Computed values

Q: What does DFT (PBEsol) give for Al2PSb (R3m) (-0.8% biaxial strain in the (11-20) plane)?
A: The lattice constant a is 4.086 Å, the lattice constant c is 20.08 Å, the density is 3.522 g/cm³, the mean distance to the nearest neighbour is 2.437 Å, the shortest distance from Al to its first shell of neighbours is 2.361 Å and the longest distance from Al to its first shell of neighbours is 2.642 Å.

Q: What does PET-OMAD-S (machine-learned potential) give for AlYN2 (No. 160)?
A: The elastic constant C44 is 21.18 GPa and the Poisson's ratio (Hill average) is 0.360.